{"compound": "reaction MoH((CH3)3CN)2Cl* → Mo((CH3)3CN)2Cl* + H* on Mo(110)", "method": "harmonic transition-state theory on r2SCAN+rVV10//rev-vdW-DF2", "remark": "the same calculation in rev-vdW-DF2 missed its lab check on barriers", "log₁₀(k_−1/s⁻¹), reverse step, per site with θ = 1 for each reacting adsorbate, T = 300 °C": 11.9}